DFT results

Crystal; Case; Method; Remark; Result
rutile TiO2 with 1 Ba for Ti and 2 Ta for Ti in 8 formula units; lowest arrangement found, stress-free, space group Cm, the ideal rutile cell's axes a ≤ b; PBEsol on r2SCAN+rVV10 geometries; "not checked against measurements; the rutile cell is probably only metastable; the rutile cell is partly reconstructed"; "mean Born effective charge of Ta along a 6.07 e; mean Born effective charge of Ta along b 6.07 e; mean Born effective charge of Ta along c 8.42 e; mean Born effective charge of Ti along a 4.77 e; mean Born effective charge of Ti along b 4.77 e; mean Born effective charge of Ti along c 5.63 e"
Hf-site co-substituted SrHfO3 perovskite (1 Al + 1 Ta, 8-f.u. cell); most stable configuration found, fully relaxed, P-1 symmetry, pseudocubic a ≤ b ≤ c; PBEsol on r2SCAN+rVV10 geometries; not checked against measurements; "mean Born effective charge of Ta along a 7.04 e; mean Born effective charge of Ta along b 6.97 e; mean Born effective charge of Ta along c 6.16 e; mean Born effective charge of Al along a 3.58 e; mean Born effective charge of Al along b 3.58 e; mean Born effective charge of Al along c 3.93 e"
(Al + Ta)-doped rutile TiO2 (8-f.u. cell, Ti sites substituted with 2 Al and 2 Ta); lowest arrangement found, stress-free, space group Imma, the ideal rutile cell's axes a ≤ b; PBEsol on r2SCAN+rVV10 geometries; not checked against measurements; "mean Born effective charge of Ta along a 7.73 e; mean Born effective charge of Ta along b 7.73 e; mean Born effective charge of Ta along c 7.13 e; mean Born effective charge of O along a -2.71 e; mean Born effective charge of O along b -2.71 e; mean Born effective charge of O along c -3.21 e"
Mg/Ta co-substituted anatase TiO2 with 1 Mg and 2 Ta on the Ti sublattice per 8 f.u.; lowest-energy ordering found, mechanically free, monoclinic Cm, ideal anatase axes chosen so that a ≤ b; PBEsol on r2SCAN+rVV10 geometries; not checked against measurements; "mean Born effective charge of Ta along a 6.45 e; mean Born effective charge of Ta along b 6.51 e; mean Born effective charge of Ta along c 6.69 e; mean Born effective charge of Ti along a 6.61 e; mean Born effective charge of Ti along b 6.57 e; mean Born effective charge of Ti along c 5.29 e"